Computed values

amorphous InGaZnO₄ with a low mass density of 5.53 g cm⁻³, In atom (with a share of the trapped electrons; neighbours O at 2.09, 2.12, 2.14 and 2.23 Å; nearest metal In at 2.77 Å; 5.63 Å from the defect) at interstitial H (charge -1; as a hydroxyl; nearest metals Zn at 2.4 Å, Zn at 2.4 Å, Ga at 2.5 Å, In at 2.9 Å and Ga at 2.9 Å) by LAK ΔSCF on r²SCAN geometries (remark: not checked against measurements; a learned potential made the glass; metals trap two of the electrons, and in HSE06 such forms are almost never as stable as charge +1; includes a lasting rearrangement of the glass; without the cell's charged background, about 0.2 eV higher per unit of positive charge) -> In 3d XPS binding energy shift vs. the mean over In atoms in the defect-free film -0.29 eV